Formula	Symmetry	System	Functional	Remark	Result
Pd5Ag2Te	I4mm	-	HISS	-	near-Fermi-level density of states (DOS, window half-width ≈ 0.4 eV) 0.251 states/eV per atom
AgCuZn2	I-4m2	neutral Ag-on-Zn antisite (AgZn) (site 1 of 2), 36 atoms/cell	HSE	-	near-Fermi-level density of states (DOS, window half-width ≈ 0.4 eV) 0.201 states/eV per atom
Os2B3	P63/mmc	(10-10) surface plane, film thickness 10.1 Å	GGA-PBEsol	-	workfunction 5.26 eV
Ag2HgSiSe4	I-42m	(100) surface plane, film thickness 11.7 Å	HSE	-	surface energy 0.35 J m-2
Ru2Ir9Co	P4/mmm	Ga substituting for Co (GaCo), sublattice concentration 1/4	SevenNet-l3i5 (machine-learned potential)	-	energy of substitution -0.39 eV
TaMoReSe6	Cm	-	rVV10	without LO-TO splitting	highest-frequency Γ mode without LO–TO splitting 307 1/cm
Sc2AlNbO7	Cm	(010) surface plane, film thickness 8.9 Å	r²SCAN	-	electron affinity (EA) 2.48 eV
CdHg4S5	Cm	(010) surface, 8.3 Å film	HSE	-	mean nearest-neighbor separation 2.481 Å; film thickness (nucleus to nucleus) 6.685 Å; smallest interatomic separation 2.469 Å
Mg3Y3PtCuAl	P3	neutral Y vacancy (VY), 27 atoms/cell	DFT-LDA	-	near-Fermi-level density of states (DOS, window half-width ≈ 0.4 eV) 0.736 states/eV per atom
In3Ga2PAs4	Imm2	-	HSE	-	volume 25.6 Å^3/atom
Zr4Ag	I4/mmm	-	r²SCAN	-	near-Fermi-level density of states (DOS, window half-width ≈ 0.2 eV) 0.808 states/eV per atom
Ca5ZnIn4	-	(110)-cut slab, ca. 8 Å thick, outermost indium exchanged for thallium	HSE	-	computed electronic band gap 0.00 eV
Pd8AuIn2	Immm	(001) surface plane, film thickness 6.0 Å	r2SCAN+SOC	-	near-Fermi-level density of states (DOS, window half-width ≈ 0.2 eV) 0.875 states/eV per atom
SrCuNiP2	I-4m2	Zn substituting for Ni (ZnNi), sublattice concentration 1/5	HSE	-	energy of substitution 0.65 eV
L12-ordered CoPt3	-	(111) surface plane, film thickness 8.8 Å	HSE	-	net magnetization 0.90 Bohr magnetons per atom
NaAgF4	I4/mcm	neutral Na vacancy (VNa), 24-atom supercell, elemental reference states	MACE-MPA-0 (machine-learned potential)	-	E_f 5.88 eV
Ti2Co	I4/mmm	(100) surface plane, film thickness 11.8 Å	GGA-PBEsol	-	near-Fermi-level density of states (DOS, window half-width ≈ 0.2 eV) 1.162 states/eV per atom; DOS spin polarization near E_F -1.92 %; largest local spin magnetic moment μ_spin 0.574 Bohr magnetons
KNa2VO4	I-42m	-	vdW-DF-cx	-	effective mass of electrons 2.13 m_e
Pb2CdS3	Cmcm	(001) surface plane, film thickness 8.7 Å	r2SCAN+SOC	-	computed electronic band gap 0.94 eV
TaAl	P63/mmc	-	GGA-PBEsol	-	volume 16.8 Å^3/atom
CdCoC2O6	R-3	neutral O vacancy (VO), 40-atom supercell, elemental reference states	r2SCAN+rVV10	-	E_f 4.73 eV
Lu8C3N	R-3m	-	r²SCAN	-	ΔH_f -0.74 eV atom⁻¹
Ba3SrPt3	R-3	-	HSE	-	near-Fermi-level density of states (DOS, window half-width ≈ 0.4 eV) 0.426 states/eV per atom
Pd3PtCu4	Im-3m	-	HSE	doubtful: it includes the strain energy of another functional's geometry	ΔH_f -0.20 eV atom⁻¹
Cd4Hg2S3Te3	P1	neutral Te-on-Cd antisite (TeCd) (site 2 of 4), 24-atom supercell, elemental reference states	r²SCAN	-	E_f 2.77 eV
Sn4Sb2TeSe	Fmm2	neutral Sb vacancy (VSb), 32 atoms/cell	r²SCAN	-	mean outward NN displacement Δr around the defect 0.075 Å; largest displacement of a host atom 0.143 Å
W4AlSe8	F-43m	(001) surface plane, film thickness 15.2 Å	r²SCAN	-	near-Fermi-level density of states (DOS, window half-width ≈ 0.2 eV) 0.455 states/eV per atom
C15 ScAl2	-	neutral Sc vacancy (VSc), 24-atom cell, Sc-rich growth conditions	GGA-PBEsol	-	E_f 2.57 eV
Ti4O5	I4/m	Cd substituting for Ti (CdTi), x_Cd = 6.25%	HSE12s	-	near-Fermi-level density of states (DOS, window half-width ≈ 0.4 eV) 0.187 states/eV per atom
LaFe2AlO6	Imm2	-	HSE	-	ΔH_f -2.38 eV atom⁻¹
Rh2InP	Pmmn	(100) surface plane, film thickness 3.5 Å	HSE	doubtful	workfunction 4.54 eV
Sc3NiGa3Ge2	P-62m	(10-10) surface plane, film thickness 5.7 Å	DFT-LDA	doubtful: it includes the strain energy of another functional's geometry	surface energy 1.36 J m-2